compound & symmetry & case & theory & remark & result \\
\hline
ordered W$_{0.25}$Mo$_{0.75}$N & P2/m, #10 & under uniaxial strain of +2% in the [010] direction & GGA-PBE & - & cell volume per atom 10.2 Å^3/atom \\
A15 W & - & - & GGA-PBEsol & - & average DOS within approximately ±0.2 eV of the Fermi level 0.299 states/eV per atom; total energy with respect to the face-centered cubic phase -401.5 meV per atom \\
B$_{2}$NP & Cm, #8 & - & HSEsol & - & theoretical band gap 0.77 eV \\
Ga3AlN3P & Cm & -1% uniaxial strain along [001] & GGA-PBEsol & - & maximum first-shell Al–neighbour separation r$_{max}$ 1.942 angstrom; mean transverse normal strain 0.230 % \\
Zr$_{2}$PbBaO$_{6}$ & Cm, #8 & - & LDA & - & heat of formation -3.23 eV per atom \\
SrPbSnTiO6 & I-4 & -1.5% biaxial strain in the (100) plane & LDA & - & strain energy per atom 6.279 meV per atom; half-trace of the in-plane stress tensor (compression negative) -5.399 GPa \\
BiTlSe$_{2}$ & R$\bar{3}$m, #166 & - & GGA-PBE & doubtful: the gap is so narrow that the bands may be inverted & hole effective mass (harmonic mean over directions) 0.131 m_0 \\
ordered In$_{0.5}$Al$_{0.5}$Sb & P3m1, #156 & under uniaxial strain of +2% in the [11$\bar{2}$0] direction & GW (G0W0 from PBE) & - & theoretical direct gap E$_{g}$,dir 0.796 eV \\
Zn$_{2}$CdMgO$_{4}$ & Cm, #8 & under uniaxial strain of -1.5% in the [010] direction & GGA-PBEsol & - & strain energy per atom 0.906 meV per atom; longitudinal stress in uniaxial tension (+) or compression (−) -1.501 GPa \\
LiCu5 & P6/mmm & - & GGA-PBE & - & cell volume per atom 14.2 Å^3/atom \\
AlScIn$_{4}$N$_{6}$ & P3m1, #156 & P = 15 GPa & HSE & - & theoretical band gap 2.00 eV \\
Cu2ScAlO4 & P-3m1 & - & PW91 & - & theoretical direct gap E$_{g}$,dir 2.318 eV \\
CsO$_{3}$Cl & R3m, #160 & -1.5% (11$\bar{2}$0) biaxial strain & GGA-PBE & - & strain energy per atom 1.066 meV per atom; half-trace of the in-plane stress tensor (compression negative) -0.339 GPa \\
MoTi2C2Si & P-6m2 & - & LDA & doubtful: the average over energy may be far from the value at the Fermi level itself, and can even change the other way & average DOS within approximately ±0.4 eV of the Fermi level 0.421 states/eV per atom \\
Pt$_{2}$Ti$_{2}$SiGe & P$\bar{4}$m2, #115 & - & AM05 & - & lowest optical-branch frequency at the BZ center (negative for an imaginary mode) 113.2 cm-1 \\
CaCsF$_{3}$ & Pm$\bar{3}$m, #221 & lattice fixed to that of CsPbF$_{3}$ & GGA-PBE & doubtful & hole effective mass (harmonic mean over directions) 4.286 m_0 \\
Co$_{8}$Ta$_{3}$Ti & P3m1, #156 & under uniaxial strain of +1.5% in the [0001] direction & MACE-MPA-0 (machine-learned potential) & - & strain energy per atom 1.718 meV per atom; longitudinal stress in uniaxial tension (+) or compression (−) 2.908 GPa \\
Re$_{2}$S$_{3}$Se & No. 156 & - & PBE+D3(BJ) & - & average DOS within approximately ±0.2 eV of the Fermi level 0.791 states/eV per atom \\
AlBNP & R3m & - & PET-OMAD-S (machine-learned potential) & - & cell volume per atom 11.4 Å^3/atom \\
Cd2SSe & - & sheet & LDA & - & ionization potential (IP) 5.14 eV \\
zinc blende Si$_{0.5}$Ge$_{0.5}$ & F$\bar{4}$3m, #216 & P = 3 GPa & PET-OMat-S (machine-learned potential) & - & cell volume per atom 21.1 Å^3/atom \\
PdMnKF$_{5}$ & Imma, #74 & - & PBE+U & - & cell volume per atom 16.4 Å^3/atom \\
NiRu$_{2}$Si$_{6}$ & I4/mmm, #139 & - & GGA-PBE & - & heat of formation -0.31 eV per atom \\
ordered Ge$_{0.125}$Si$_{0.875}$ & R3m, #160 & -2.25% (0001) biaxial strain & SCAN & - & theoretical direct gap E$_{g}$,dir 1.983 eV \\
MoNbSe$_{4}$ & - & 2D sheet & r²SCAN & - & average DOS within approximately ±0.2 eV of the Fermi level 0.565 states/eV per atom \\
RuCoNa$_{2}$O$_{4}$ & C2/m, #12 & - & GGA-PBE & - & net magnetic moment μ 0.60 μ_B/atom \\
In5AlN6 & P-4m2 & +0.75% biaxial strain in the (001) plane & r²SCAN & - & strain energy per atom 0.718 meV per atom; half-trace of the in-plane stress tensor (compression negative) 1.139 GPa \\
Al$_{3}$YO$_{6}$ & R3, #146 & under uniaxial strain of -2.4% in the [0001] direction & MACE-MPA-0 (machine-learned potential) & - & cell volume per atom 9.7 Å^3/atom \\
Ru$_{2}$SrBaO$_{6}$ & Amm2, #38 & +1.5% (100) biaxial strain & MACE-MPA-0 (machine-learned potential) & - & strain energy per atom 4.364 meV per atom; half-trace of the in-plane stress tensor (compression negative) 3.529 GPa \\
AlYN$_{2}$ & R3m, #160 & P = 1.5 GPa & GGA-PBEsol & - & cell volume per atom 13.9 Å^3/atom \\
Ru$_{2}$YSi$_{2}$ & I4/mmm, #139 & P = 12 GPa & LDA & - & average DOS within approximately ±0.2 eV of the Fermi level 0.498 states/eV per atom \\
Zn$_{6}$S$_{5}$Se & P3m1, #156 & - & GGA-PBE & - & theoretical direct gap E$_{g}$,dir 1.687 eV \\